* WMoN (110) in I41md, 7.5 Å film: PBE surface energy 2.71 J/m2
* GaBP2 (100) in P-4m2, 12.3 Å film: MACE-MPA-0 (machine-learned potential) surface energy 0.70 J/m2